r2SCAN run on Li2EuCd (space group Fm-3m) finished: E_form = -0.12 eV/atom
r2SCAN run on antifluorite K2O (space group Fm-3m) finished: ε_elec from r2SCAN = 2.93
r2SCAN+U run on FeGeF6 (space group P-1) finished: maximum atomic magnetic moment μ_max = 3.51 μ_B, saturation magnetisation μ_0M_s = 0.00 T, magnetic energy difference ΔE = E_other − E_FM (lowest-energy other order) = -1 meV per magnetic atom
r2SCAN+rVV10 run on Cu2(CO3)Br2 (space group P2/c) finished: maximum atomic magnetic moment μ_max = 0.56 μ_B, saturation magnetisation μ_0M_s = 0.00 T, magnetic energy difference ΔE = E_other − E_FM (lowest-energy other order) = -14 meV per magnetic atom